Calculated properties

Task: estimate the rev-vdW-DF2 result for MoF5(g) + 5 Al(CH3)3(g) → Mo(s) + 5 Al(CH3)2F(g) + (5/2) C2H6(g) (remark: this method missed its lab check, putting depositions too far uphill).
Answer: reaction energy without zero-point or thermal corrections -8.12 eV, ΔG_rxn (200 °C, each gas at 1 bar) -8.40 eV, ΔG_rxn (300 °C, each gas at 1 bar) -8.50 eV and ΔG_rxn (400 °C, each gas at 1 bar) -8.60 eV

Q: What does RPBE//rev-vdW-DF2 give for the reaction Ti(N(CH3)2)2Cl2(g) + 4 SiH3N(CH3)2(g) → TiSi2(s) + 6 CH3NCH2(g) + 2 SiH3Cl(g) + 6 H2(g) (remark: this method missed its lab check, putting depositions too far uphill)?
A: The reaction energy without zero-point or thermal corrections is 7.42 eV, the ΔG_rxn (200 °C, each gas at 1 bar) is 0.69 eV, the ΔG_rxn (300 °C, each gas at 1 bar) is -0.46 eV and the ΔG_rxn (400 °C, each gas at 1 bar) is -1.63 eV.

Task: estimate the optB88-vdW//rev-vdW-DF2 result for the reaction Ru(EtCp)2(g) + 1/2 [Al(N(CH3)2)3]2(g) → RuAl(s) + 2 cyclo[C(CHCH3)CHCHCHCH](g) + 3 CH3NCH2(g) + 5/2 H2(g) (remark: this method missed its lab check, putting depositions too far uphill).
Answer: reaction energy without zero-point or thermal corrections 6.55 eV, ΔG_rxn (200 °C, each gas at 1 bar) 1.07 eV, ΔG_rxn (300 °C, each gas at 1 bar) 0.11 eV and ΔG_rxn (400 °C, each gas at 1 bar) -0.85 eV

Task: estimate the rev-vdW-DF2 result for the reaction Mo(N(CH3)2)4(g) + 4 Si2Cl6(g) → MoSi2(s) + 6 SiCl4(g) + 4 CH3NCH2(g) + 2 H2(g) (remark: this method missed its lab check, putting depositions too far uphill).
Answer: reaction energy without zero-point or thermal corrections 1.46 eV, ΔG_rxn (200 °C, each gas at 1 bar) -3.74 eV, ΔG_rxn (300 °C, each gas at 1 bar) -4.65 eV and ΔG_rxn (400 °C, each gas at 1 bar) -5.56 eV

Task: estimate the rev-vdW-DF2 result for the reaction Hf(N(CH3)2)3Cp(g) + 13/2 SiH2I2(g) → HfSi(s) + SiI4(g) + 4 C2H4(g) + 9/2 SiI2(g) + 3 HCN(g) + 17/2 H2(g) (remark: this method missed its lab check, putting depositions too far uphill).
Answer: reaction energy without zero-point or thermal corrections 13.75 eV, ΔG_rxn (200 °C, each gas at 1 bar) 3.52 eV, ΔG_rxn (300 °C, each gas at 1 bar) 1.66 eV and ΔG_rxn (400 °C, each gas at 1 bar) -0.21 eV

Task: estimate the RPBE//rev-vdW-DF2 result for the reaction 11 W(s) + W(C6H6)2(g) → 12 WC(s) + 6 H2(g) (remark: this method missed its lab check, putting depositions too far uphill).
Answer: reaction energy without zero-point or thermal corrections -4.40 eV, ΔG_rxn (200 °C, each gas at 1 bar) -8.21 eV, ΔG_rxn (300 °C, each gas at 1 bar) -8.69 eV and ΔG_rxn (400 °C, each gas at 1 bar) -9.18 eV

Task: estimate the RPBE//rev-vdW-DF2 result for the reaction Cu(hfac)2(g) + 2 [Al(CH3)2Cl]2(g) + 21/2 H2(g) → CuAl(s) + Al(hfac)(CH3)2(g) + 2 Al(CH3)Cl2(g) + CH3CCH(g) + C2H4(g) + 4 CH4(g) + 2 H2O(g) + 6 HF(g) (hfac: hexafluoroacetylacetonate) (remark: this method missed its lab check, putting depositions too far uphill).
Answer: reaction energy without zero-point or thermal corrections -7.61 eV, ΔG_rxn (200 °C, each gas at 1 bar) -9.78 eV, ΔG_rxn (300 °C, each gas at 1 bar) -10.50 eV and ΔG_rxn (400 °C, each gas at 1 bar) -11.18 eV

Q: What does optB88-vdW//rev-vdW-DF2 give for the reaction 5 Ti(CH3)2Cp2(g) + 12 SiHCl3(g) → Ti5Si3(s) + 9 SiCl4(g) + 10 CpH(g) + 5 C2H4(g) + 6 H2(g) (remark: this method missed its lab check, putting depositions too far uphill)?
A: The reaction energy without zero-point or thermal corrections is 9.28 eV, the ΔG_rxn (200 °C, each gas at 1 bar) is 0.34 eV, the ΔG_rxn (300 °C, each gas at 1 bar) is -1.36 eV and the ΔG_rxn (400 °C, each gas at 1 bar) is -3.01 eV.

Q: What does r2SCAN+rVV10//rev-vdW-DF2 give for the reaction NiCp(NO)(g) + 11/2 O2(g) → Ni(s) + 5 CO2(g) + 3/2 H2(g) + NO(g) + H2O(g) (remark: this method missed its lab check, putting depositions too far uphill)?
A: The reaction energy without zero-point or thermal corrections is -21.63 eV, the ΔG_rxn (200 °C, each gas at 1 bar) is -22.87 eV, the ΔG_rxn (300 °C, each gas at 1 bar) is -23.09 eV and the ΔG_rxn (400 °C, each gas at 1 bar) is -23.33 eV.

Task: estimate the rev-vdW-DF2 result for the reaction Ni(Me-amd)2(g) + Si2H6(g) → NiSi2(s) + 2 CH3NC(CH3)NCH2(g) + 4 H2(g) (Me-amd: N,N'-dimethylacetamidinate) (remark: this method missed its lab check, putting depositions too far uphill).
Answer: reaction energy without zero-point or thermal corrections 0.29 eV, ΔG_rxn (200 °C, each gas at 1 bar) -2.42 eV, ΔG_rxn (300 °C, each gas at 1 bar) -2.89 eV and ΔG_rxn (400 °C, each gas at 1 bar) -3.38 eV

Q: What does r2SCAN+rVV10//rev-vdW-DF2 give for the reaction CoCp(CO)2(g) + 1/2 CH3CH(CH3)OH(g) → Co(s) + CpH(g) + 1/2 CH3C(CH3)O(g) + 2 CO(g) (remark: this method missed its lab check, putting depositions too far uphill)?
A: The reaction energy without zero-point or thermal corrections is 2.11 eV, the ΔG_rxn (200 °C, each gas at 1 bar) is 0.48 eV, the ΔG_rxn (300 °C, each gas at 1 bar) is 0.18 eV and the ΔG_rxn (400 °C, each gas at 1 bar) is -0.12 eV.

Task: estimate the RPBE//rev-vdW-DF2 result for the reaction Cu(hfac)(cod)(g) + 21/4 N2O(g) → Cu(s) + cod(g) + 5/4 CF4(g) + 7/2 CO2(g) + 1/4 CO(g) + 21/4 N2(g) + HF(g) (cod: 1,5-cyclooctadiene, hfac: hexafluoroacetylacetonate) (remark: this method missed its lab check, putting depositions too far uphill).
Answer: reaction energy without zero-point or thermal corrections -14.60 eV, ΔG_rxn (200 °C, each gas at 1 bar) -19.29 eV, ΔG_rxn (300 °C, each gas at 1 bar) -20.18 eV and ΔG_rxn (400 °C, each gas at 1 bar) -21.08 eV